Computed values

Pb2InI5 (lead indium iodide) in I4/mcm by r2SCAN+rVV10 => constant-volume specific heat (Cv, 298 K) 0.170 kJ/(kg K)
ZnMn2O4 in I41/amd by r2SCAN+U => constant-volume specific heat (Cv, 298 K) 0.555 kJ/(kg K)
ZnIn2Se4 in I-4 by r2SCAN+rVV10 => constant-volume specific heat (Cv, 298 K) 0.273 kJ/(kg K)
Eu3(BO3)2 in C2/c by r2SCAN => constant-volume specific heat (Cv, 298 K) 0.338 kJ/(kg K)